Within MS2, AlH6KOs (No. 149) is found to have an electron effective mass of 0.87 m_e.

Within vdW-DF-cx, C24H28N2O4 (C2/c) (at 2 GPa) is found to have an electron effective mass of 1.45 m_e.

Ag4CuCl5 (R3m) (+1.6% biaxial strain in the (0001) plane) was studied in GFN1-xTB (tight binding), where its electron effective mass equals 0.81 m_e.

LaInSe2 (R3m) was studied in DFT-r2SCAN, where its electron effective mass equals 1.04 m_e.

Pb5S3SnTe3 (No. 156) (+2.4% strain along [0001], no Poisson relaxation) was studied in GLLB-SC, where its electron effective mass equals 0.20 m_e.

Within MS1, C5H5N3Te (No. 2) is found to have an electron effective mass of 1.54 m_e.

Within DFT-PBEsol, AgAlGeS4 (No. 82) (+2% strain along [001], no Poisson relaxation) is found to have an electron effective mass of 0.33 m_e.

Hg2S7SeZn6 (No. 156) was studied in WC, where its electron effective mass equals 0.12 m_e.

Within GLLB-SC, KTaO3 (KTO) (No. 65) is found to have an electron effective mass of 0.61 m_e. Experiment gives KTaO3 (perovskite, Pm-3m) an electron mass of 0.69 m_e.

SrCaIn2Al2Te8 (P422) was studied in DFT-PBEsol, where its electron effective mass equals 0.20 m_e.

Within MS1, HfO6Pb2Sn (No. 225) is found to have an electron effective mass of 0.29 m_e.

Al3CuIn2Se8 (No. 81) was studied in mBJ, where its electron effective mass equals 0.25 m_e.

Within MS2, CsRbSn2O3 (R-3m) (+1.2% shear strain between [1-100] and [0001]) is found to have an electron effective mass of 0.32 m_e.

Within DFT (LDA), CaPbSr (No. 62) ([010]–[001] shear strain: +2.4%) (remark: doubtful: the gap is so narrow that the bands may be inverted) is found to have an electron effective mass of 0.13 m_e.

GaInO6W (No. 163) was studied in DFT-r2SCAN, where its electron effective mass equals 1.43 m_e.

Within WC, F6In2Sn (No. 12) is found to have an electron effective mass of 0.57 m_e.

Within DFT-r2SCAN, C24H56BiI9N4 (No. 2) (uniaxial strain ε = +3% along [010]) (remark: doubtful: the cell isn't fully relaxed) is found to have an electron effective mass of 6.17 m_e.

Within r2SCAN+D3(BJ), HfS3 (hafnium trisulfide) (No. 11) (uniaxial strain ε = +3% along [100]) is found to have an electron effective mass of 0.64 m_e.

Within DFT-PBEsol, 10H-ZnS (P63mc) (+1.5% shear strain between [11-20] and [1-100]) is found to have an electron effective mass of 0.17 m_e. In the lab, unstrained ZnS (phase not stated) shows an electron mass of 0.28 m_e (at Γ).

Within GLLB-SC, In2S3 (indium(III) sulfide) (No. 167) (uniaxial strain ε = +1.5% along [0001]) is found to have an electron effective mass of 0.11 m_e.

Within TASK, HfO6Sn2Sr (No. 216) (remark: doubtful) is found to have an electron effective mass of 0.39 m_e.

Within r2SCAN+rVV10, C16H22Br6F2N2Sn (No. 2) is found to have an electron effective mass of 2.48 m_e.

Within DFT-r2SCAN, H8N2S2Sn4 (No. 15) (-1% isotropic strain within the (001) plane) is found to have an electron effective mass of 0.69 m_e.

BaLa2O5Pd (No. 127) was studied in DFT-r2SCAN (remark: doubtful), where its electron effective mass equals 4.01 m_e.